{"compound": "Rh(Me-amd)(CO)2 adsorbed on Rh(111) precovered with 10.2 O per nm²", "system": "1.57 nm² cell, Me-amd: N,N'-dimethylacetamidinate", "method": "r2SCAN+rVV10//rev-vdW-DF2", "remark": "the same calculation in rev-vdW-DF2 missed its lab check on clean surfaces; the slab's lower magnetic state isn't used", "adsorption energy (negative if bound) [eV]": -2.61}
{"compound": "fluorite calcium fluoride", "system": "complex formed by a fluorine interstitial and a fluorine interstitial (Fᵢ–Fᵢ), charge-state-specific ground-state geometry", "method": "HSEsol", "remark": "the supercell may bias an open shell's anisotropy; not checked against measurements", "slope of the formation energy with tensile biaxial strain in the (001) plane (charge 0, minimum over orientations) [meV/%]": -136, "slope of the formation energy with tensile biaxial strain in the (001) plane (charge 0, maximum over orientations) [meV/%]": -99, "slope of the formation energy with tensile strain under uniaxial stress along [110] (charge 0, minimum over orientations) [meV/%]": -59, "slope of the formation energy with tensile strain under uniaxial stress along [110] (charge 0, maximum over orientations) [meV/%]": -13}
{"compound": "COOH adsorbed on Mo(321) precovered with 3.6 N(CH3)2 per nm²", "system": "1.11 nm² cell", "method": "optB88-vdW//rev-vdW-DF2", "remark": "the same calculation in rev-vdW-DF2 missed its lab check on clean surfaces", "formation energy (against H2O(g), CH4(g) and H2(g)) [eV]": 0.40, "change in adsorption energy from the clean surface (positive if weaker) [eV]": 0.08}
{"compound": "2H-aluminum nitride", "system": "complex formed by a vacancy on the aluminum sublattice and zirconium on the aluminum site (VAl–ZrAl), charge -1, spin 1/2, about C1 symmetry, nucleus: Al with 4 N at 1.88 to 1.90 Å, 4.6 Å from the atom with the most spin", "method": "HSE06", "remark": "the isotropic part lacks core polarization", "principal ²⁷Al hyperfine value (smallest in size) [MHz]": 4.28, "principal ²⁷Al hyperfine value (middle in size) [MHz]": 4.30, "principal ²⁷Al hyperfine value (largest in size) [MHz]": 7.62}
{"compound": "amorphous In-Zn-O with In:Zn = 5:1", "system": "In atom (bonded to 6 O; 3.99 Å from the defect) at an O vacancy (charge +2; the missing O was bonded to 3 In and 1 Zn; nearest metals Zn at 2.1 Å, In at 2.4 Å, In at 2.5 Å, In at 2.6 Å and In at 3.1 Å)", "method": "LAK on r2SCAN geometries", "remark": "such values missed their lab check, which had only other elements; a learned potential made the glass", "quadrupole coupling C_Q of ¹¹⁵In [MHz]": 230}
{"compound": "amorphous In-Ga-Zn oxide (In:Ga:Zn = 2:3:1)", "system": "Zn atom (bonded to 5 O; 2.48 Å from the defect) at interstitial H (charge -1; as a hydroxyl; nearest metals Ga at 2.3 Å, Zn at 2.5 Å, In at 2.6 Å, Ga at 3.1 Å and In at 3.1 Å)", "method": "r2SCAN", "remark": "such values missed their lab check; a learned potential made the glass; metals trap two of the electrons, and in HSE06 such forms are almost never as stable as charge +1; includes a lasting rearrangement of the glass", "quadrupole coupling C_Q of ⁶⁷Zn [MHz]": 30.6, "field-gradient asymmetry η": 0.17}
{"compound": "WOCl₄ adsorbed on the silicon-terminated (112) face of tetragonal WSi₂ already carrying 14.5 silicon adatoms per square nanometer", "system": "supercell area of 1.24 nm²", "method": "RPBE//rev-vdW-DF2", "remark": "the same calculation in rev-vdW-DF2 missed its lab check on clean surfaces; the surface itself rearranges; the layer rearranges into a lower form than its reference; an adsorbed state may be short-lived; the search may have missed a lower arrangement of the layer; the clean surface was searched harder than the layer", "change in adsorption energy from the clean surface (positive if weaker) [eV]": 0.63}
{"compound": "shorted capacitor of polar (Pca21) Hf0.5Zr0.5O2 (001) on Ti-ended TiN(111) and under Au(111)", "system": "8 cation planes thick, ordered alloy, rock-salt TiN and fcc Au strained to fit the film, abrupt single-domain model, polarization counted from cubic fluorite, polarized away from the top interface, at the interface that the polarization points toward", "method": "r2SCAN+rVV10", "remark": "not checked against measurements; the film became distorted at an interface; the film reconstructed here", "areal density of contacts from the film's O to the electrode's Ti [per nm²]": 22.7, "shortest length of contacts from the film's O to the electrode's Ti [Å]": 2.08, "mean length of contacts from the film's O to the electrode's Ti [Å]": 2.18, "areal density of contacts from the film's Hf to the electrode's Ti [per nm²]": 11.4, "shortest length of contacts from the film's Hf to the electrode's Ti [Å]": 2.87, "mean length of contacts from the film's Hf to the electrode's Ti [Å]": 3.21}
{"compound": "quartz-type germanium oxide", "system": "beryllium on the germanium site (BeGe)", "method": "r2SCAN", "distance from the Be atom to its nearest neighbour, O (charge +3) [Å]": 1.56, "displacement of the Be atom from the lattice site (charge +3) [Å]": 2.46, "distance from the Be atom to its nearest neighbour, O (charge +2) [Å]": 1.45, "displacement of the Be atom from the lattice site (charge +2) [Å]": 0.71, "distance from the Be atom to its nearest neighbour, O (charge -1) [Å]": 1.58, "displacement of the Be atom from the lattice site (charge -1) [Å]": 0.14}
{"compound": "β-Ga2O3", "space_group": "C2/m", "system": "Ca on Ga's site next to a vacancy of Ga, on the Ga site with 4 O neighbours at a mean 1.84 Å and the Ga site with 6 O neighbours at a mean 2.00 Å, net spin 1 μB at charge +1 and 2 μB at charge 0", "method": "r2SCAN", "remark": "the same atoms are lower as another defect; the spin is unsure; may be a broken-symmetry spin state; the carrier's state changes on the way, so the curve is extrapolated; the carrier changes its orbital on the way; from an extrapolated curve; such barriers missed their lab check, and real ones can be far lower", "classical capture barrier from the configuration-coordinate curves (electron capture at charge +1) [eV]": 0.95, "Marcus capture barrier (electron capture at charge +1) [eV]": 0.87}
{"compound": "rhodium silicide", "space_group": "Pnma, #62", "system": "iron diffusion via vacancies, Rh-site species + V_Rh pair, cell setting with b < a < c", "method": "PBEsol on r2SCAN geometries", "magnetic moment of Fe (at the transition state) [μB]": 0.42}
{"compound": "barium tin oxide", "space_group": "Pm3̄m, #221", "system": "cubic perovskite, uniaxial tensile stress along [100], all other stress components zero", "method": "r2SCAN", "Young's modulus (at small strain) [GPa]": 249}
{"compound": "polar orthorhombic (Pca21) Hf0.5Zr0.5O2 with Tm on 12.5% of the cation sites and compensating vacancies on 3.12% of the O sites", "system": "stress-free, one quasi-random Hf14Zr14Tm4O62 cell", "method": "LDA", "mean static permittivity (at fixed strain)": 24.9, "static permittivity along the long axis a (at fixed strain)": 20.8, "static permittivity along b (at fixed strain)": 24.8, "static permittivity along the polar axis c (at fixed strain)": 29.2}
{"compound": "monoclinic hafnium dioxide", "system": "vanadium on the hafnium site, charge 0, spin 1/2, about C1 symmetry, nucleus: Hf with 7 O at 2.04 to 2.24 Å, 3.39 Å from the atom with the most spin", "method": "r2SCAN on HSE06 geometries", "net spin on the atom (in its Voronoi cell) [electrons]": 0.003}
{"compound": "Si2CN4", "space_group": "Aea2", "system": "Nb on C's site", "method": "HSE06", "remark": "a further charge may be stable; this method missed its lab check", "highest stable charge [e]": 2}
{"compound": "ordered Hf₀.₅Zr₀.₅O₂", "space_group": "Pc, #7", "system": "complex formed by scandium on the hafnium site and fluorine on the oxygen site (ScHf–FO), polar orthorhombic phase, Hf and Zr in alternate (001) planes, charge +1, spin 1/2, on the O site with 2 Hf and 1 Zr at a mean 2.11 Å, about C1 symmetry, nucleus: F with 1 Sc at 2.15 Å, 1 Hf at 2.26 Å and 1 Zr at 2.27 Å, part of the defect, 2.95 Å from the atom with the most spin", "method": "HSE06", "remark": "a lower, rearranged state exists; in a test radical the isotropic part was over 25% off the all-electron value", "isotropic ¹⁹F hyperfine coupling a [MHz]": -2.57, "axial ¹⁹F hyperfine coupling b (A∥ = a + 2b) [MHz]": 1.93}